Computed values

| compound | space group | case | theory | half the trace of the surface stress tensor (tensile positive) [N/m] |
|---|---|---|---|---|
| Zr4N5 | C2/m | (201)-oriented surface, top layer N, then ZrN | DFT (r2SCAN) | 1.6 |
| CuC2NH2Br | P-1 | (1-10)-oriented surface, top layer H, then H | r2SCAN+rVV10 | -0.4 |
| La4GeSe3 | I4/mmm | (101)-oriented surface, top layer half a layer of LaSe, then LaSe and LaGe | r2SCAN+rVV10 | 0.7 |
| TaWB | Cmcm | (010) surface, ending in B over Ta | DFT (r2SCAN) | 3.4 |
| CuCd2GaTe4 | I-42m | (101)-oriented surface, top layer half a layer of Cu, then Te | r2SCAN+rVV10 | 0.0 |
| TaFeGe | Pnma | (001)-oriented surface, top layer Fe, then Ge | DFT (r2SCAN) | 2.7 |
| LaIn3 | Pm-3m | (111)-oriented surface, top layer LaIn3, then LaIn3 | DFT (r2SCAN) | 0.8 |
| SrCr2As2 | I4/mmm | (101)-oriented surface, top layer half a layer of Sr, then Cr | DFT (r2SCAN) | -0.1 |
| MgIrAsO6 | P-31c | (10-10) surface, ending in AsO2 (out of IrAsO4) over IrO2 (out of IrAsO4) and Mg2O4 | DFT (r2SCAN) | -0.7 |
| Ag2HgSiO4 | Fmm2 | (010)-oriented surface, top layer half a layer of Ag, then O | DFT (r2SCAN) | 0.2 |
| Eu2Ge | Pnma | (100)-oriented surface, top layer Eu, then Eu and 2 Ge | DFT (r2SCAN) | 1.2 |
| cubic Laves phase TmIr2 | - | (100)-oriented surface, top layer half a layer of Tm, then 2 Ir | DFT (r2SCAN) | 1.9 |
| CaMg2Ga | Cmcm | (001)-oriented surface, top layer Mg, then CaGa | DFT (r2SCAN) | 0.4 |
| L12 Fe3Al | - | (111)-oriented surface, top layer Fe3Al, then Fe3Al | DFT (r2SCAN) | 1.7 |
| K8Na3Tl13 | R-3m | (10-11) surface, ending in half a plane of Na over 2 K | DFT (r2SCAN) | 0.1 |
| LiBaSb | P63/mmc | (10-12) surface, ending in LiSb over 2 Ba | r2SCAN+rVV10 | 0.1 |